DFT results

PET-OMAD-S (machine-learned potential) run on rocksalt zirconium nitride (No. 225), (001)-plane biaxial strain: +3% finished: lowest optical phonon frequency at Γ (imaginary shown as negative) = 422.8 1/cm
PBE run on WSiC2 (No. 186) finished: lowest optical phonon frequency at Γ (imaginary shown as negative) = 59.92 1/cm
PBEsol run on carbon, free-standing 2D crystal finished: lowest optical phonon frequency at Γ (imaginary shown as negative) = 874.9 1/cm
PW91 run on gallium(II) sulfide, free-standing 2D crystal, at the lattice parameters of GaSe finished: lowest optical phonon frequency at Γ (imaginary shown as negative) = 67.30 1/cm
PET-MAD-S 1.6 (machine-learned potential) run on ZrGa3 (I4/mmm), on the lattice of TaGa3 finished: lowest optical phonon frequency at Γ (imaginary shown as negative) = 57.21 1/cm
PET-OMat-S (machine-learned potential) run on PbCu2S2 (I4/mmm) finished: lowest optical phonon frequency at Γ (imaginary shown as negative) = -41.68 1/cm
PET-MAD-S 1.6 (machine-learned potential) run on NbMo3N4 (C2/m) finished: lowest optical phonon frequency at Γ (imaginary shown as negative) = -179.0 1/cm
rev-vdW-DF2 run on TiW (No. 11), (001)-plane biaxial strain: +1.5% finished: lowest optical phonon frequency at Γ (imaginary shown as negative) = 127.5 1/cm
PBEsol run on wurtzite-derived zinc silicon nitride finished: lowest optical phonon frequency at Γ (imaginary shown as negative) = 139.9 1/cm, mean clamped-ion dielectric constant = 5.161, directionally averaged long-wavelength refractive index = 2.272; vs measured: ZnSiN2 (Pna21): refractive index 2.18 (film, at 676.4 nm, in the basal plane, TM guided mode, assumed to be n_y)
GFN1-xTB (tight binding) run on Ga6AlP2As5 (Cm) finished: lowest optical phonon frequency at Γ (imaginary shown as negative) = 54.00 1/cm
PET-OMAD-S (machine-learned potential) run on Ga2Al2Sb3As (No. 160) finished: lowest optical phonon frequency at Γ (imaginary shown as negative) = 38.77 1/cm
MACE-MPA-0 (machine-learned potential) run on BaSrTa2O6 (No. 123) finished: lowest optical phonon frequency at Γ (imaginary shown as negative) = 60.58 1/cm
PBEsol run on ZnCdO2 (P4/mmm), +1.2% biaxial strain in the (100) plane finished: lowest optical phonon frequency at Γ (imaginary shown as negative) = -118.8 1/cm
PBE+D3(BJ) run on Bi2O2Se (I4/mmm), -1.5% uniaxial strain along [001] finished: lowest optical phonon frequency at Γ (imaginary shown as negative) = 44.64 1/cm
PBE run on titanium orthosilicate (No. 65) finished: lowest optical phonon frequency at Γ (imaginary shown as negative) = 25.89 1/cm
PET-OMat-S+D3(BJ) (machine-learned potential) run on In3GaSe4 (No. 156), (0001)-plane biaxial strain: -2% finished: lowest optical phonon frequency at Γ (imaginary shown as negative) = 17.15 1/cm